GaCoMn2 [F-43m], +2.4% biaxial strain in the (111) plane, other dimensions held by SevenNet-l3i5 (machine-learned potential) → total energy per atom referenced to zero strain 7.759 meV/atom, average in-plane stress (tensile positive) 4.088 GPa
PtWHf2 [Fm-3m] by WC → E_form -0.50 eV per atom
ordered Rb0.75K0.25I2 [Cm] by hybrid DFT (HSE06) → calculated Eg (direct) 1.742 eV
L12 Ni3Co [Pm-3m], +2.4% biaxial strain in the (001) plane by DFT (r2SCAN) (remark: doubtful: the cells may be in different spin or electronic states, so their differences needn't come from the stated change) → average volume per atom 10.7 Å³ per atom
ordered Fr3SeI0.5Br0.5 [P-6m2], +2% biaxial strain in the (0001) plane by DFT (r2SCAN) → lowest zone-center optical phonon frequency (negative if imaginary) -30.49 cm⁻¹, relative permittivity εr (electronic contribution, averaged over directions) 3.113, static refractive index n(0) averaged over directions 1.764
CuNa2SbS4 [I-42m] by hybrid DFT (HSE06) → average electron effective mass 0.32 m₀
PdCuY2 [Fm-3m] by DFT (PBEsol) → lowest zone-center optical phonon frequency (negative if imaginary) 68.52 cm⁻¹, λ 0.530, electronic mean free path at T = 300 K 4.921 nm
NbS [P-6m2] by DFT-LDA → near-Fermi-level density of states (DOS, window half-width ≈ 0.2 eV) 0.590 states/eV per atom, mean magnitude of the group velocity on the Fermi surface 5.867 10⁵ m/s
AuSr [R-3m] by vdW-DF3-opt2 → near-Fermi-level density of states (DOS, window half-width ≈ 0.2 eV) 0.518 states/eV per atom, mean magnitude of the group velocity on the Fermi surface 5.779 10⁵ m/s
Ga4CO4 [Cmc21] by DFT (PBEsol) → relative permittivity εr (electronic contribution, averaged over directions) 4.096, static refractive index n(0) averaged over directions 2.024
Al4RuTi [Amm2] by rMS-RPBEl → E_form -0.44 eV per atom
Nb3HfO6 [R-3] by DFT (PBEsol) → elastic stiffness constant C13 102.8 GPa, elastic stiffness constant C33 226.6 GPa, elastic stiffness constant C44 85.60 GPa, Poisson's ratio (Voigt–Reuss–Hill average) 0.303, longitudinal wave velocity of the polycrystalline aggregate 5.940 km s⁻¹, transverse acoustic velocity vT in polycrystalline form 3.159 km s⁻¹